Calculations on (Sc, Ta) co-doped CaTiO3 perovskite (1 Sc and 1 Ta on Ti sites per 8 f.u.) (lowest-energy configuration found, zero stress, space group P1, pseudocubic axes with a ≤ b ≤ c) with DFT (LDA) (remark: not checked against measurements; includes local shifts around the defects) yield an average Ti polar off-centering along a of 0.009 Å, an average polar displacement of Ti along b of 0.014 Å and a mean Ti polar displacement along the c axis of 0.034 Å. With DFT (PBEsol), we obtain for CaTiO3 (perovskite) ((111) film at +2% biaxial strain, space group Pc, pseudocubic axes a ≤ b ≤ c) (remark: not checked against measurements) an average Ti polar off-centering along a of 0.041 Å, an average polar displacement of Ti along b of 0.041 Å and a mean Ti polar displacement along the c axis of 0.086 Å. Calculations on perovskite CaTiO3:Y,Al (3 Y_Ca + 3 Al_Ti per 8 f.u.) (one SQS realization, zero-stress geometry, s.g. P1, a ≤ b ≤ c in pseudocubic notation) with r2SCAN+rVV10 (remark: not checked against measurements; the perovskite cell's tilts and polarity may come from its cation order; includes local shifts around the defects) yield an average Ti polar off-centering along a of 0.003 Å, an average polar displacement of Ti along b of 0.010 Å and a mean Ti polar displacement along the c axis of 0.015 Å. Calculations on the rutile modification of TiO2 ((101) film at +2% biaxial strain, space group P1, the ideal rutile cell's axes) with r2SCAN+rVV10 (remark: not checked against measurements; its symmetry isn't settled; undoped rutile TiO2 comes out much too soft) yield an average Ti polar off-centering along a of 0.001 Å, an average polar displacement of Ti along b of 0.000 Å, a mean Ti polar displacement along the c axis of 0.000 Å and an ionic polarization P_ion (nominal charges) of 0.2 μC/cm2.